Simulation summary

Sc₂S₂BrI (space group Pmm2)
functional: rVV10
calculated VBM–CBM gap: 1.62 eV

WIr₂In (110) surface (space group P4/mmm), 8.1 Å film
functional: GGA-PBEsol
calculated VBM–CBM gap: 0.00 eV

MgZrRh (100) surface (space group P4/nmm), 9.7 Å film
functional: r²SCAN
calculated VBM–CBM gap: 0.00 eV

Zr₃Sn (space group Cmcm)
functional: HSE06
calculated VBM–CBM gap: 0.00 eV
expt.: Zr3Sn (A15, Pm-3n): band gap 0 eV (a metal, no gap)

W₂Mo (001) surface (space group Cmcm), 6.7 Å film
functional: PBEsol+DMFT
calculated VBM–CBM gap: 0.00 eV

ScPdAuAg (100) surface (space group I-4m2), 8.0 Å film
functional: HSE06
calculated VBM–CBM gap: 0.00 eV

ScHfZn₂, (110) thin film, about 9 Å thick
functional: HSE06
calculated VBM–CBM gap: 0.00 eV

ZnSn₂Bi (11-20) surface (space group R3m), 6.5 Å film
functional: LDA
calculated VBM–CBM gap: 0.00 eV

Y₄SnTe₄ (010) surface (space group C2/m), 8.6 Å film
functional: r²SCAN+SOC
calculated VBM–CBM gap: 0.48 eV

Ru (space group R-3m), (0001) surface, 17.1 Å film
functional: HSE06
calculated VBM–CBM gap: 0.00 eV
expt.: bulk Ru (hexagonal, P63/mmc): band gap 0 eV (a metal, no gap)

hafnium germanate (space group P4/nbm)
functional: DD-r²SCANH
calculated VBM–CBM gap: 6.57 eV

InAu₂Sb (11-20) surface (space group R-3m), 6.3 Å film
functional: HSE06
calculated VBM–CBM gap: 0.00 eV

β-strontium carbodiimide (10-10) surface (space group R-3m), 5.7 Å film
functional: r²SCAN+SOC
calculated VBM–CBM gap: 1.35 eV

Ru₅Rh (100) surface (space group C2/m), 9.4 Å film
functional: HSE06
calculated VBM–CBM gap: 0.00 eV

PbSnMgSe3 (space group C2)
functional: mBEEF
calculated VBM–CBM gap: 0.67 eV

Hf₃Te₂ (space group I4/mmm), isolated sheet, 2 layers
functional: HSE06+D3(BJ)
calculated VBM–CBM gap: 0.00 eV

MgHgZn2Te4 (space group I-42m)
functional: HSE06
calculated VBM–CBM gap: 1.78 eV

CaHe₂ZrF₆ (space group Fm-3m)
functional: HSE06
calculated VBM–CBM gap: 9.31 eV

CuCoS₂, (11-20) thin film, about 12 Å thick (on the ordered crystal's own axes)
functional: LDA
calculated VBM–CBM gap: 0.00 eV

In2S3 (space group Cmc21), sheet, 2 layers
functional: HSEsol
calculated VBM–CBM gap: 2.50 eV
expt.: bulk In2S3 (β, I41/amd): band gap 2.0 eV (direct)

HgGaTeI (space group P3m1), isolated sheet, 2 layers
functional: HSE06+D3
calculated VBM–CBM gap: 1.68 eV

LuAgTe₂ (space group P-42₁m)
functional: HISS
calculated VBM–CBM gap: 1.68 eV

CrIr (space group P4/mmm)
functional: HSE06
calculated VBM–CBM gap: 0.00 eV

FeCo₈ (100) surface (space group I4/mmm), 14.8 Å film
functional: HSE06
calculated VBM–CBM gap: 0.00 eV

MgZnHg₂STe₃ (space group Amm2)
functional: HSE06
calculated VBM–CBM gap: 0.68 eV

SrNiSi₃ (100) surface (space group I4mm), 8.3 Å film
functional: HSE06
calculated VBM–CBM gap: 0.00 eV

Fr₄RbBr₅ (010) surface (space group Immm), 7.3 Å film
functional: GGA-PBEsol
calculated VBM–CBM gap: 4.03 eV

Cu₂CrS₄ (space group P-42m)
functional: rVV10
calculated VBM–CBM gap: 0.24 eV

barium nickel trioxide (11-20) surface (space group P6₃mc), 5.6 Å film
functional: HSE06
calculated VBM–CBM gap: 3.04 eV

Ge2C (space group I41/amd), (110) surface, 14.7 Å film
functional: r²SCAN
calculated VBM–CBM gap: 0.00 eV

IrRhNi₂Al₄ (110) surface (space group P4/mmm), 6.2 Å film
functional: LDA
calculated VBM–CBM gap: 0.00 eV

Sc₇Rh₂Se₂, (010) thin film, about 14 Å thick (on the ordered crystal's own axes), with Ru for the outermost Rh
functional: HSE06
calculated VBM–CBM gap: 0.00 eV